Compound	System	Theory	Remark	Result
hydroxylated (101) face of α-cristobalite (SiO2) bearing 4.9 Q³ silanols per nm²	etch step (*O)2(*S)SiF + HCl(g) → (*O)2SiClF + *SH (HCl breaking the Si-S back bond; S in place of one of the site's O neighbours), 1.63 nm² cell	HSE06-D3(BJ)//r2SCAN+rVV10	not checked against measurements	binding energy of the reactant to the surface (negative if bound) -0.33 eV; E(product) − E(separated reactants) 0.64 eV
bare Si(001)-2×1 surface	reaction PH3(g) → PH2* + H* (dissociative adsorption) at the two atoms of one dimer (bare Si and bare Si), 2.36 nm² cell	HSE06-D3(BJ)//r2SCAN+rVV10	not checked against measurements	binding energy before reaction (negative if bound) -1.42 eV; energy of the product relative to the separated reactants -2.42 eV